Simulation summary

a-InGaZnO4 (cooling rate 3 K/ps), H atom (neighbours Zn at 1.61 Å (which has 3 O), Zn at 1.92 Å (4 O); nearest O at 2.48 and 2.51 Å) at interstitial H (charge -1; as H on metal; nearest metals Zn at 1.6 Å, Zn at 1.9 Å, In at 2.5 Å, Zn at 2.7 Å and In at 2.8 Å) by HSE06 on r²SCAN geometries (remark: such values missed their lab check, which had only other elements; a learned potential made the glass; usually not the lowest form at this charge; includes a lasting rearrangement of the glass) -> C_Q (e²qQ/h) of ²H 0.056 MHz, EFG asymmetry parameter η 0.17
F_O defect in a-In-Zn-O (In/Zn = 1/1) by HSE (remark: a learned potential made the glass; not checked against measurements) -> intersite standard deviation of the energy change on filling the oxygen vacancy (per ½F2 consumed, vacant site charge +2, filled site charge +1, ε_F at the CBM) 0.33 eV
surface reaction HCl* + O* → OH* + Cl* on the Rh(211) surface by harmonic transition-state theory on r²SCAN+rVV10//rev-vdW-DF2 (remark: the same calculation in rev-vdW-DF2 missed its lab check on barriers; the slab's lower magnetic state isn't used; a reactant or product has no intact minimum) -> log10 k_b (s⁻¹ per site, unit coverages) at 300 °C -4.3
Ag in Fm-3m, Ir on Ag's site at the intrinsic stacking fault on (111) by RPBE on rescaled r²SCAN geometries (VASP) (remark: not checked against measurements) -> segregation energy at the site closest to the fault plane (negative = bound) 0.032 eV, minimum segregation energy among sites near the fault, negative if attractive 0.000 eV
SiOCH model surface of methylated a-SiO2 (2.8 Si-CH3/nm², 1.4 OH/nm²), reaction benzotriazole → C6H4N3* + H* (by N-H scission, opening one of the surface's Si-O bonds), 1.45 nm² supercell, gas pressure 10 Pa by transition-state theory on ωB97M-V//r²SCAN+rVV10 (remark: r2SCAN+rVV10 missed its lab check on sticking probabilities; one patch of a glass that a learned potential made; the slab may have a lower form; with estimated vibrations) -> log10[k(250 °C)/s⁻¹] for the adsorbed precursor state reacting -6.9
Al3Sc in Pm-3m, hydrogen trapped by the scandium vacancy, H coordination: 4 Al + 1 Sc, incl. E_f of the Sc vacancy, μ_H from H2(g), μ_Sc from elemental Sc by r²SCAN+rVV10 on rescaled r²SCAN geometries (remark: not checked against measurements) -> solution energy without ZPE correction 3.08 eV, energy of dissolution (r2SCAN ZPVE included) 3.07 eV
clean Ir(111) surface, C atom (bonded to N and 2 C, and to Ir of the surface; one of 2 alike) of intact adsorbed benzotriazole, at a coverage of 0.98/nm² by PBEsol ΔSCF on r²SCAN+rVV10 geometries (remark: not checked against measurements) -> core-level C 1s binding-energy shift (relative to C bonded to N and 2 C in gaseous benzotriazole, 1.38, 1.40 and 1.41 Å from its heavy neighbours, after adding the adsorbate-free surface's work function) -0.20 eV
TiN (100), bare, reaction [C2H3O2]* + Zr(NMe2)4 → NMe2* + [C2H3O2]Zr(NMe2)3* (Zr(NMe2)4 = tetrakis(dimethylamido)zirconium) at a full inhibitor layer of acetic acid (bound by AcOH → C2H3O2* + ½ H2; 5.6 per nm²), 1.78 nm² supercell, gas pressure 10 Pa by transition-state theory on rev-vdW-DF2//r²SCAN+rVV10 (remark: not checked against measurements; a higher saddle may lie on the way; an unconfirmed saddle; its electronic state is in doubt; the product can fall back, so it assumes a further step that takes 1 s; with estimated vibrations) -> base-10 logarithm of the per-site net rate in s⁻¹ at 150 °C, assuming no competing reactions -30.7, base-10 logarithm of the per-site net rate in s⁻¹ at 250 °C, assuming no competing reactions -27.1, base-10 logarithm of the per-site net rate in s⁻¹ at 350 °C, assuming no competing reactions -26.0
wurtzite GaN in P63mc, interstitial Ti, charge +2, spin 1, about C3v symmetry, nucleus: Ti with 6 N at 2.12 to 2.34 Å and 6 Ga at 2.34 to 2.65 Å, part of the defect and with the most spin by HSE (remark: transition-metal guests' couplings missed their lab check; much of the isotropic part may be the PAW potential's error; the orbital term is left out, and may be large) -> ⁴⁷Ti hyperfine matrix eigenvalue with the smallest absolute value 27.0 MHz, ⁴⁷Ti principal hyperfine coupling constant (intermediate in magnitude) 27.0 MHz, ⁴⁷Ti hyperfine matrix eigenvalue with the largest absolute value 39.0 MHz, core contribution to A_iso(⁴⁷Ti) 44.0 MHz
MgO in Fm-3m, Ni on Mg's site, charge +2, no free-carrier scattering, 1e20 defects/cm³, 300 K, relaxation-time approximation by HSE06 (partly with r²SCAN force constants) + T-matrix and Boltzmann transport (remark: the same calculation in r2SCAN missed its lab check on dopants that give free carriers; the defect's scattering is probably a little low) -> frequency below which phonons contribute 50% of κ_L 5.6 THz, phonon mean-free-path threshold below which 50% of heat conduction occurs 36 nm
bond scission of adsorbed CH3O that gives HCHO* and H* on molybdenum (110) by RPBE//rev-vdW-DF2 (remark: not checked against measurements) -> energy of reaction with all species adsorbed separately -0.08 eV
a free-standing (110) film of 6 cation layers cut from tetragonal (P42/nmc) HfO2, indexed on a 3.6 × 3.6 × 5.2 Å cell, with 1 × (O replaced by NH) on each face per 26 Å² cell by r²SCAN+rVV10 (remark: not checked against measurements) -> bulk energy difference ΔE, parent phase minus monoclinic (P21/c) phase 127.8 meV per cation